First-principles data

With RPBE, we obtain for Zr at the Σ5 (210)[001] symmetric tilt grain boundary in fcc Cu (one solute atom per 0.86 nm²) (remark: the same calculation in r2SCAN missed its lab check) an E_seg at the most favorable segregation site, relative to a substitutional site in bulk Cu (negative if bound) of -0.88 eV.